{"formula": "triclinic NaLu5Ti2O12", "sg": "P-1", "xc": "r2SCANh", "net magnetic moment [μB/atom]": 0.00}
{"formula": "orthorhombic ZnVBrCl3", "sg": "Pmc21", "xc": "r2SCAN linear response", "magnon bandwidth by linear response [meV]": 107, "Curie-Weiss temperature by linear response [K]": -403, "magnon speed by linear response [km/s]": 41.2}
{"formula": "Cs2KOF", "sg": "P-1", "xc": "DFT-HSE06", "theoretical least direct gap [eV]": 2.61}
{"formula": "cubic CaUSn6", "sg": "Fm-3m", "xc": "DFT-PBE", "largest atomic moment [μB]": 2.10, "magnetisation [T]": 0.00, "size of the spin polarisation at Fermi level [%]": 0.0, "lead of parallel spins over the best other order [meV per magnetic atom]": -70}